First-principles data

We ran HSE06 on Ba1 Ga2 Ir1 (space group Cmcm) and found that its theoretical Eg is 0.00 eV.

When S1 Te2 Zn3 (space group P1) is calculated with r²SCAN (remark: doubtful), the harmonic mean of the directional hole effective masses is 0.453 m_e.

When Ca2 Rh1 (space group I4/mmm) is calculated with r²SCAN, the volume per atom is 27.0 Å³/atom.

We ran HSE06 on Fe1 Ir1 Ta2 V4 (space group Pm) ([010] axis strained uniaxially by +0.5%) and found that its average DOS within approximately ±0.2 eV of the Fermi level is 0.421 states/eV per atom.

When double perovskite LiLa2NbO6 ((001) plane strained biaxially by +1.2%) is calculated with PBEsol, the theoretical Eg (direct) is 3.523 eV.

We ran r²SCAN on Ba4AsTe3 (space group Pm-3m) and found that its Poisson's ratio (Voigt–Reuss–Hill average) is 0.280, its polycrystalline P-wave velocity is 3.279 km/s, its S-wave velocity of the polycrystalline material is 1.812 km/s and its Debye temperature from elastic constants is 172.1 K.

When C1 Fe2 La1 Si2 Y1 (space group Cm) ([010] axis strained uniaxially by -2.4%) is calculated with HSE06, the theoretical Eg is 0.00 eV.

When Nb1 P1 V2 (space group Cmcm) ((001) plane strained biaxially by -1%) is calculated with r²SCAN, the volume per atom is 13.8 Å³/atom.

We ran r2SCAN+D3(BJ) on H14 O5 Sn6 (space group C2) (under an applied pressure of 3 GPa) and found that its harmonic mean of the directional hole effective masses is 1.178 m_e.

We ran r²SCAN on Cl2 Cs2 F4 Hf1 (space group C2/m) and found that its Debye temperature from elastic constants is 128.0 K.

When Hf1 S2 Se4 Ta2 (space group P3m1) ((0001) plane strained biaxially by +1.5%) is calculated with rev-vdW-DF2, the theoretical Eg is 0.00 eV.

When Mn1 Nb2 (space group P-3m1) is calculated with r²SCAN, the volume per atom is 15.4 Å³/atom.